Q: What does HSEsol give for a cadmium substitutional on magnesium in MgHf2C (P63/mmc) (on 1 of 8 sublattice sites)?
A: The density of states within about 0.4 eV of the Fermi level is 0.467 states/eV per atom.

Task: estimate the optB88-vdW result for Zr3Ge2 (P4/mbm).
Answer: density of states within about 0.4 eV of the Fermi level 0.740 states/eV per atom, shear modulus (Hill average) 74.28 GPa, Young's modulus (Hill average) 184.8 GPa, elastic constant C11 231.2 GPa, elastic constant C12 62.07 GPa and elastic constant C13 78.63 GPa